Calculated properties

A15 V<sub>3</sub>Sb, Si substitutional on Sb, substituted fraction x = 1/8 | r²SCAN-L | mean density of states in a window of roughly ±0.4 eV centred on E<sub>F</sub> 0.911 states/eV per atom